Simulation summary

Formula	System	Functional	Remark	Dissociation energy (T = 0 K) [eV]
gas-phase dissociation Mo(vinyl)F5⁻ → Mo(vinyl)F4⁻ + F	-	ωB97M-V//ωB97X-D3(BJ)	not checked against measurements	3.91
gas-phase dissociation Mo(PhEt)2⁺ → Mo(PhEt) + PhEt⁺	PhEt: ethylbenzene	ωB97M-V//ωB97X-D3(BJ)	not checked against measurements	6.98
gas-phase dissociation CoCp(C2H4)2⁺ → Co(C2H4)2⁺ + Cp	-	ωB97M-V//ωB97X-D3(BJ)	not checked against measurements; the double hybrid and the other functionals disagree	2.31
formation of the Br⁺ fragment ion from gaseous SiHCl2Br⁺ by neutral loss of SiHCl2	-	ωB97M-V//ωB97X-D3(BJ)	not checked against measurements	4.95